First-principles data

At the dielectric-dependent r²SCAN hybrid on r²SCAN geometries level, N on C's site at the perfect screw dislocation in SiC (F-43m) (Burgers vector 1/2⟨110⟩, line along ⟨110⟩, core structure: glide set, reconstructed with a double period, one defect per 12.3 Å of line) (remark: the same calculation in r2SCAN missed its lab check in Si; for the charge and state that HSE06 prefers) shows a binding energy to the dislocation (positive if they attract, charge +1) of 0.36 eV. At the HSE06 on r²SCAN geometries level, Al on Ga's site at the Ga core of the 90° Shockley partial in gallium arsenide GaAs (F-43m) (Burgers vector 1/6⟨112⟩, line along ⟨110⟩, glide plane (111), core structure: glide set, with the double-period reconstruction, one defect per 16.0 Å of line) (remark: the same calculation in r2SCAN missed its lab check in Si) shows a binding energy to the dislocation (positive if they attract, charge 0) of 0.02 eV. At the dielectric-dependent r²SCAN hybrid on r²SCAN geometries level, Ni on Si's site at the Frank partial of vacancy type in Si (Fd-3m) (Burgers vector 1/3⟨111⟩, line along ⟨110⟩, fault plane (111), core structure: 5/7 ring, with every atom fourfold, one defect per 15.4 Å of line) (remark: the same calculation in r2SCAN missed its lab check) shows a binding energy to the dislocation (positive if they attract, Fermi level at mid-gap, charge 0 at the core and -1 in the bulk) of 1.98 eV. According to HSE06 on r²SCAN geometries, interstitial Zn at the Ga core of the 90° Shockley partial in GaSb (F-43m) (Burgers vector 1/6⟨112⟩, line along ⟨110⟩, glide plane (111), core structure: glide set, with the double-period reconstruction, one defect per 17.3 Å of line) (remark: the same calculation in r2SCAN missed its lab check in Si; an electronic state is unsure) has a binding energy to the dislocation (positive if they attract, Fermi level 0.1 eV above the valence band) of 1.25 eV and a binding energy to the dislocation (positive if they attract, Fermi level 0.68 eV above the valence band) of 0.79 eV. At the r²SCAN level, Si on Al's site at the Al core of the 90° Shockley partial in aluminum arsenide AlAs (F-43m) (Burgers vector 1/6⟨112⟩, line along ⟨110⟩, glide plane (111), core structure: glide set, with the double-period reconstruction, one defect per 16.1 Å of line) (remark: this method missed its lab check in Si; includes the potential of a charged line, which depends on the cell) shows a binding energy to the dislocation (positive if they attract, charge +1) of 1.20 eV. According to dielectric-dependent r²SCAN hybrid on r²SCAN geometries, C on In's site at the In core of the 30° Shockley partial in indium phosphide InP (F-43m) (Burgers vector 1/6⟨112⟩, line along ⟨110⟩, glide plane (111), core structure: glide set, with its core atoms paired along the line, one defect per 16.7 Å of line) (remark: the same calculation in r2SCAN missed its lab check in Si; includes the potential of a charged line, which depends on the cell) has a binding energy to the dislocation (positive if they attract, charge +1) of 1.73 eV. According to r²SCAN, Co on Al's site at the threading mixed (a+c) dislocation in aluminum nitride AlN (P6_3mc) (1/3⟨11-23⟩ dislocation on (1-100), line parallel to [0001], energetically preferred core among those found, defect–defect distance along the line 10.0 Å) (remark: this method missed its lab check in Si; may not be converged with the cell's size) has a binding energy to the dislocation (positive if they attract, Fermi level 0.9 eV above the valence band) of 1.95 eV and a binding energy to the dislocation (positive if they attract, Fermi level 3.58 eV above the valence band) of 1.99 eV. According to r²SCAN on PBEsol geometries, Sn on Pt's site at the 1/2⟨110⟩ 60° dislocation in Pt (Fm-3m) (slip vector 1/2⟨110⟩ on (111), line sense along ⟨110⟩, one defect per 8.3 Å of dislocation length) (remark: this method missed its lab check in other metals) has a binding energy to the dislocation (positive if they attract) of 0.48 eV. According to HSE06 on r²SCAN geometries, Ge on Al's site at the Sb core of the 30° Shockley partial in aluminum antimonide AlSb (F-43m) (Burgers vector 1/6⟨112⟩, line along ⟨110⟩, glide plane (111), core structure: glide set, with its core atoms paired along the line, one defect per 17.5 Å of line) (remark: the same calculation in r2SCAN missed its lab check in Si; the core shifts or is rebuilt, so it depends on the defects' spacing; includes the potential of a charged line, which depends on the cell) has a binding energy to the dislocation (positive if they attract, Fermi level at mid-gap, charge -1 at the core and +1 in the bulk) of 0.24 eV, a binding energy to the dislocation (positive if they attract, charge +1) of 0.02 eV and a binding energy to the dislocation (positive if they attract, charge -1) of 1.13 eV. According to HSE06 on r²SCAN geometries, Ge on C's site at the Frank partial of interstitial type in C (Fd-3m) (Burgers vector 1/3⟨111⟩, line along ⟨110⟩, fault plane (111), core structure: 5/7 ring, with every atom fourfold, one defect per 10.1 Å of line) (remark: the same calculation in r2SCAN missed its lab check in Si) has a binding energy to the dislocation (positive if they attract, Fermi level 0.15 eV above the valence band) of 4.02 eV and a binding energy to the dislocation (positive if they attract, Fermi level 4.24 eV above the valence band) of 4.54 eV. At the dielectric-dependent r²SCAN hybrid on r²SCAN geometries level, Hf on Ge's site at the 90° Shockley partial in Ge (Fd-3m) (Burgers vector 1/6⟨112⟩, line along ⟨110⟩, glide plane (111), core structure: glide set, with the double-period reconstruction, one defect per 16.1 Å of line) (remark: the same calculation in r2SCAN missed its lab check in Si; an electronic state is unsure) shows a binding energy to the dislocation (positive if they attract, charge 0) of 1.27 eV. According to RPBE on PBEsol geometries, Ru on Ta's site at the 1/2⟨111⟩ 71° mixed dislocation in Ta (Im-3m) (slip vector 1/2⟨111⟩ on (110), line sense along ⟨111⟩, one defect per 8.5 Å of dislocation length) (remark: the same calculation in r2SCAN missed its lab check) has a binding energy to the dislocation (positive if they attract) of 0.33 eV.